With HSE, we obtain for a neutral V_N center (next to 1 Cr, 1 Ti and 4 Zr) in zirconium titanium chromium nitride (Zr₂Ti₂CrN₅) (I4/mmm) (50-atom cell) a density of states within about 0.4 eV of the Fermi level of 0.283 states/eV per atom, a spin polarisation near the Fermi level of 3.50 %, a net spin moment of the cell of 15.18 μB and a largest spin moment on one atom of 2.990 μB.

With MVS, we obtain for a neutral As_In center (site 1 of 4) in In₄GaAsSb₄ (R3m) (30-atom cell) a density of states within about 0.4 eV of the Fermi level of 0.081 states/eV per atom.

Calculations on a neutral Ni-on-Ga antisite (4-fold site) in SrPtNiGa2 (P4/nmm) (30-atom cell) with GGA-PBEsol yield a density of states within about 0.4 eV of the Fermi level of 0.551 states/eV per atom.

With rVV10, we obtain for Hf4SSe6Te (P3m1) a density of states within about 0.4 eV of the Fermi level of 0.219 states/eV per atom.

With GGA-PBEsol, we obtain for a Mn_Cr center in CrPtPdNi intermetallic (F222) (1 in 8) a density of states within about 0.4 eV of the Fermi level of 1.076 states/eV per atom, a spin polarisation near the Fermi level of -0.87 %, a net spin moment of the cell of 1.432 μB and a largest spin moment on one atom of 3.469 μB.

With optPBE-vdW, we obtain for a Si_Ga center (next to 1 P and 3 Sb) in InGa₄P₂Sb₃ (Cm) (1 in 12) a density of states within about 0.4 eV of the Fermi level of 0.187 states/eV per atom.

With AM05, we obtain for Ta13Mo3 (Amm2) a density of states within about 0.4 eV of the Fermi level of 1.127 states/eV per atom.

With HISS, we obtain for YPd₂Ga intermetallic (Pnma) a density of states within about 0.4 eV of the Fermi level of 0.409 states/eV per atom.